Crystal  Case  Functional  Remark  DOS(EF) of cation plane 7 [per eV per cation]  DOS(EF) of cation plane 8 [per eV per cation]
zero-bias MIM junction of FE Hf0.5Zr0.5O2(001) (Pca2_1) with Mo(110) on both sides  8 cation planes thick, ordered alloy, bcc Mo strained to fit the film, abrupt single-domain model, polarization counted from cubic fluorite, with Ta in place of the metal of the electrode's first plane at its top interface, polarized away from the top interface, planes counted from the interface that the polarization points away from  r2SCAN+rVV10  not checked against measurements  0.0077  0.14